AgAuInBSe4 [I-4]; r²SCAN (remark: doubtful: the cell and its end members may not have kept one structure); energy of mixing from Ag2InBSe4 and Au2InBSe4 in the I-4 structure: -1.802 meV/atom